Simulation summary

According to ωB97M-V/SMD//B3LYP-D4, HF2⁻ attack on the Ge-Ge bond of GeH-Ge in water, at a corner site of a ten-atom Ge cluster capped with H that models a Ge(111) surface (3 additional explicit water molecules, 1 M etchant, direct pathway without adduct formation) (remark: this method missed its lab check; rough, as its top isn't a saddle; ωB97M-V's barriers for Ge and SiGe are far above those from measured etch rates) has a gas-phase electronic contribution to the activation free energy at 25 °C of 9.2 kJ/mol, a continuum solvation contribution to the Gibbs energy of activation at 25 °C of 87.4 kJ/mol, a zero-point energy contribution to the Gibbs free energy of activation at 25 °C of 1.0 kJ/mol, a thermal enthalpy component of the free energy barrier at 25 °C of 3.7 kJ/mol and an entropic contribution (−TΔS‡) to the Gibbs free energy of activation at 25 °C of 47.0 kJ/mol.